Simulation summary

When NbSiP [P4/nmm] (on the lattice of NbSiAs) is calculated with PET-OMat-S (machine-learned potential), the shear modulus (Hill average) is 92.11 GPa, the Young's modulus (Hill average) is 222.1 GPa, the elastic constant C11 is 241.3 GPa, the elastic constant C12 is 69.98 GPa, the elastic constant C13 is 53.88 GPa and the elastic constant C33 is 294.3 GPa.

When CsCl-type MnZn is calculated with PET-OMat-S (machine-learned potential), the shear modulus (Hill average) is 30.45 GPa, the Young's modulus (Hill average) is 81.63 GPa and the Poisson's ratio (Hill average) is 0.341.